Computed values

Calculations on a Cu substitutional on Ga in rhombohedral gallium(II) sulfide [R-3m] (1 in 14) with HSE06+D3(BJ) yield an energy of substitution of 1.98 eV.
With r2SCAN, we obtain for a P substitutional on Te (4-fold site) in triclinic Sc3Te4 [P-1] (1 in 20) an energy of substitution of 0.30 eV.
With vdW-DF-cx, we obtain for a Pt substitutional on Ni in hexagonal Co3Ni [P63/mmc] (1 in 6) (remark: doubtful: it includes the strain energy of another functional's geometry) an energy of substitution of -0.05 eV.
With HSE06, we obtain for an Ag substitutional on Cu in monoclinic Hf6PdCu [C2/m] (1 in 4) an energy of substitution of 0.23 eV.
With HSE06, we obtain for a Bi substitutional on Hf (site 2 of 2) in hexagonal BaHf3N4 [P63/mmc] (1 in 18) an energy of substitution of 6.55 eV.
Calculations on a Nb substitutional on W in cubic Fr2WF6 [Fm-3m] (1 in 4) with r2SCAN yield an energy of substitution of -4.07 eV.
Calculations on a Ba substitutional on La in tetragonal LaIn2Sn [P4/mmm] (1 in 8) with PBEsol yield an energy of substitution of 0.94 eV.
Calculations on Sn substituting for P in Ag3PSe4 [Pmn21] (1 in 4) with PBEsol yield an energy of substitution of -0.33 eV.
Calculations on Co substituting for Ag (site 1 of 2) in Ag2HgGeTe4 [I-4] (1 in 8) with PBEsol yield an energy of substitution of 0.69 eV.
Calculations on a Fe substitutional on Rh (site 1 of 2) in orthorhombic MoRh2 [Pnma] (1 in 16) with BEEF-vdW (remark: doubtful: it includes the strain energy of another functional's geometry) yield an energy of substitution of 0.71 eV.
Calculations on a Cd substitutional on Al (12-fold site) in tetragonal CoAg2Al2 [I4mm] (1 in 10) with LDA (remark: doubtful: it includes the strain energy of another functional's geometry) yield an energy of substitution of 0.21 eV.
Calculations on a Zn substitutional on Pt (site 3 of 4) in tetragonal Pt9Pd2Au [P4/mmm] (1 in 36) with HSE06 yield an energy of substitution of -1.67 eV.
With PET-OMat-S (machine-learned potential), we obtain for an Ir substitutional on Co in cubic MgTaRuCo [F-43m] (1 in 8) an energy of substitution of -1.07 eV.
With r²SCAN+rVV10, we obtain for Ag substituting for Cd in CsMg2Cd2As3 [Pmmm] (1 in 8) (remark: doubtful: it includes the strain energy of another functional's geometry) an energy of substitution of 0.97 eV.
With SOGGA11, we obtain for a Zn substitutional on Cu in tetragonal Rb2Cu2TiS4 [P42/mcm] (1 in 8) (remark: doubtful: it includes the strain energy of another functional's geometry) an energy of substitution of 0.83 eV.
With PET-MAD-S 1.6 (machine-learned potential), we obtain for a N substitutional on C in Zr3AlC2 MAX phase (1 in 16) an energy of substitution of -2.04 eV.
With HSE06, we obtain for a Sb substitutional on Te in tetragonal CuGa2Te4 [P-42m] (1 in 16) (remark: doubtful: it includes the strain energy of another functional's geometry) an energy of substitution of 0.59 eV.
With WC, we obtain for an In substitutional on Pd in cubic palladium diselenide [Pa-3] (1 in 8) (remark: doubtful) an energy of substitution of 0.31 eV.
With PET-OMat-S (machine-learned potential), we obtain for an In substitutional on Sn in monoclinic ordered CdSnP0.5Sb1.5 [C2] (1 in 8) an energy of substitution of 0.00 eV.
With PBEsol, we obtain for a Cd substitutional on Mg (next to 3 Ag, 4 Au, 6 Mg and 1 Rh) in rhombohedral Mg4RhAu2Ag [R-3m] (1 in 16) an energy of substitution of 0.56 eV.
With OFR2, we obtain for a Fe substitutional on Ni (site 1 of 2) in G-phase Ti6Ni7Al16 (1 in 7) (remark: doubtful: it includes the strain energy of another functional's geometry) an energy of substitution of 0.62 eV.
Calculations on an In substitutional on Zn in hexagonal MgZnGa [P-6m2] (1 in 12) with PET-OMAD-S (machine-learned potential) (remark: doubtful: the cell's symmetry or starting geometry may have kept it from a lower structure) yield an energy of substitution of 0.38 eV.
With MACE-MPA-0 (machine-learned potential), we obtain for V substituting for Sn in Cu2HgSnTe4 [I-42m] (1 in 4) an energy of substitution of 0.39 eV.
With MS0, we obtain for a Pd substitutional on Cu in cubic AgCu4Bi [F-43m] (1 in 16) (remark: doubtful: it includes the strain energy of another functional's geometry) an energy of substitution of -0.44 eV.